Compound & Symmetry & System & Theory & Remark & Result \\
\hline
GeSiCSn & R3m & neutral Si vacancy, 28-atom cell & DFT (LDA) & - & average DOS within approximately ±0.4 eV of the Fermi level 0.194 states/eV per atom \\
Ti$_8$CN$_3$ & C222, orthorhombic & - & DFT-PBE & doubtful: it includes the strain energy of another functional's geometry & energy of mixing ΔE$_{mix}$ (reference states: Ti$_2$N and Ti$_2$C, both in space group I41/amd) -7.059 meV/atom \\
Sr$_2$Pd$_4$As$_2$BiP & P4mm, tetragonal & - & DFT-PBEsol & - & calculated VBM–CBM gap 0.00 eV \\
MgYAg & P-62m & (10-10) surface, 19.6 Å film & DFT-PBEsol & - & γ$_{surf}$ 1.27 J/m^2 \\